Crystal, Space group, Case, Theory, Remark, Result
GaNO4, I-4, "(100) surface, 6.8 Å film", GGA-PBE, doubtful: it includes the strain energy of another functional's geometry, surface energy γ -0.22 J/m²
Sc2InAlO6, R3, "neutral Sc_i center, 40-atom cell", DFT-LDA, -, calculated maximum gap around the Fermi energy 2.383 eV; calculated E_gap (HOMO-LUMO) 0.000 eV